Computed values

- MgSiO₃ post-perovskite [Cmcm], Ta_Mg, 1 out of 12: N12 net spin moment of the cell 1 μB, largest spin moment on one atom 0.666 μB